First-principles data

Tl3SbSe3 (No. 198) by r²SCAN+rVV10 → bulk modulus 25 GPa
Pb3IF5 (No. 8) by PBE → formation energy -2.05 eV per atom